First-principles data

- hydroxylated wurtzite ZnO(0001), with 5.6 bridging OH per nm², surface Zn atom (bonded to 4 O, and to Cl of the adsorbate; 1.2 Å below the adsorbate-free surface's top heavy atom) beside reacted TaCl5 (split into Cl4Ta (on O and Zn) and Cl (on Zn)), coverage 0.92 per nm²: r2SCAN+rVV10 (remark: the slab has an unscreened polarization field; other products may be lower) Zn-O bond length (min) 1.99 Å, largest bond length d(Zn–O) 2.17 Å, d(Zn–Cl_ads) 2.61 Å